First-principles data

r2SCAN predicts that La2Pd3Ga2 (space group Cmcm) has a colour CIELAB (L*) of 75, a colour CIELAB (a*) of 3, a colour CIELAB (b*) of 2 and a colour CIELAB (C*) of 3.
r2SCAN predicts that Mg2ZnGa9 (space group P4/mmm) has a colour CIELAB (L*) of 96, a colour CIELAB (a*) of 1, a colour CIELAB (b*) of 0.00 and a colour CIELAB (C*) of 1.
r2SCAN+rVV10 gives La2Co3 (space group P-3m1) a colour CIELAB (L*) of 80, a colour CIELAB (a*) of -1, a colour CIELAB (b*) of 2 and a colour CIELAB (C*) of 3.
r2SCAN gives Ba2Mg6Zn3 (space group P-62m) a colour CIELAB (L*) of 84, a colour CIELAB (a*) of 3, a colour CIELAB (b*) of 3 and a colour CIELAB (C*) of 4.
r2SCAN predicts that Ag6AuSn (space group Pmm2) has a colour CIELAB (L*) of 90, a colour CIELAB (a*) of -1, a colour CIELAB (b*) of 7 and a colour CIELAB (C*) of 7.
r2SCAN gives Sr2AuZn (space group P21/m) a colour CIELAB (L*) of 82, a colour CIELAB (a*) of 5, a colour CIELAB (b*) of 10 and a colour CIELAB (C*) of 11.
r2SCAN predicts that TaCo3Ga2 (space group P-3m1) has a colour CIELAB (L*) of 75, a colour CIELAB (a*) of 1, a colour CIELAB (b*) of -1 and a colour CIELAB (C*) of 1.
r2SCAN predicts that ScPd6Ge (space group Amm2) has a colour CIELAB (L*) of 80, a colour CIELAB (a*) of -1, a colour CIELAB (b*) of 4 and a colour CIELAB (C*) of 4.
r2SCAN predicts that PtAu3In2 (space group C2/m) has a colour CIELAB (L*) of 88, a colour CIELAB (a*) of 2, a colour CIELAB (b*) of 8 and a colour CIELAB (C*) of 8.
r2SCAN predicts that BaAgGa2Sn (space group Imm2) has a colour CIELAB (L*) of 78, a colour CIELAB (a*) of 3, a colour CIELAB (b*) of -1 and a colour CIELAB (C*) of 3.
r2SCAN gives NiAgAu (space group P4/nmm) a colour CIELAB (L*) of 85, a colour CIELAB (a*) of 2, a colour CIELAB (b*) of 6 and a colour CIELAB (C*) of 6.
r2SCAN gives HfVInC (space group P63mc) a colour CIELAB (L*) of 78, a colour CIELAB (a*) of -2, a colour CIELAB (b*) of 7 and a colour CIELAB (C*) of 7.
r2SCAN predicts that Y2CoIr3Si4 (space group P-4m2) has a colour CIELAB (L*) of 77, a colour CIELAB (a*) of 1, a colour CIELAB (b*) of 6 and a colour CIELAB (C*) of 6.
r2SCAN predicts that Sc3ZrO6 (space group P21/m) has a colour CIELAB (L*) of 47, a colour CIELAB (a*) of -3, a colour CIELAB (b*) of 18 and a colour CIELAB (C*) of 19.
r2SCAN predicts that MgFe6Sn6 (space group P6/mmm) has a colour CIELAB (L*) of 77, a colour CIELAB (a*) of -1, a colour CIELAB (b*) of 0.00 and a colour CIELAB (C*) of 1.
r2SCAN predicts that Au4ZnIn (space group Imma) has a colour CIELAB (L*) of 90, a colour CIELAB (a*) of 4, a colour CIELAB (b*) of 8 and a colour CIELAB (C*) of 9.
r2SCAN predicts that TiNbMo (space group I4mm) has a colour CIELAB (L*) of 82, a colour CIELAB (a*) of -1, a colour CIELAB (b*) of 2 and a colour CIELAB (C*) of 2.
r2SCAN gives Sc8C3O4N (space group R-3m) a colour CIELAB (L*) of 61, a colour CIELAB (a*) of -4, a colour CIELAB (b*) of -1 and a colour CIELAB (C*) of 5.
r2SCAN+rVV10 gives LaSn2Te4 (space group Cmcm) a colour CIELAB (L*) of 75, a colour CIELAB (a*) of 1, a colour CIELAB (b*) of 1 and a colour CIELAB (C*) of 1.
r2SCAN gives Ti2NiC (space group Cmcm) a colour CIELAB (L*) of 77, a colour CIELAB (a*) of 0.00, a colour CIELAB (b*) of 2 and a colour CIELAB (C*) of 2.
r2SCAN predicts that La3Ni2Rh2Si4 (space group Immm) has a colour CIELAB (L*) of 73, a colour CIELAB (a*) of 4, a colour CIELAB (b*) of -2 and a colour CIELAB (C*) of 5.
r2SCAN predicts that Sr2PdZn2 (space group Amm2) has a colour CIELAB (L*) of 83, a colour CIELAB (a*) of -3, a colour CIELAB (b*) of 13 and a colour CIELAB (C*) of 13.
r2SCAN gives TaNb12Pt3 (space group Pmmm) a colour CIELAB (L*) of 85, a colour CIELAB (a*) of 0.00, a colour CIELAB (b*) of 1 and a colour CIELAB (C*) of 1.
r2SCAN predicts that CaAg4Al4 (space group I4/m) has a colour CIELAB (L*) of 84, a colour CIELAB (a*) of -1, a colour CIELAB (b*) of 3 and a colour CIELAB (C*) of 3.